Calculated properties

wurtzite CdO (P6<sub>3</sub>mc) / r²SCAN / density: 6.57 g/cm³ / cohesive energy: 3.12 eV/atom; vs measured: CdO (Fm-3m): density 8.15 g/cm³ (293 K, crystalline); CdO (rock salt, Fm-3m): cohesive energy 147.5 kcal/mol
hafnium tin chloride HfSnCl<sub>6</sub> (R-3) / r²SCAN+rVV10 / formation energy: -1.80 eV/atom
B2 AlNi / phonons alone in PBEsol, at 300 K / mean free path of electrons at 300 K: 18.3 nm
cobalt beryllium silicide Co<sub>3</sub>BeSi<sub>4</sub> (C2/m) / GGA-PBEsol / shear modulus: 84 GPa / Young's modulus: 221 GPa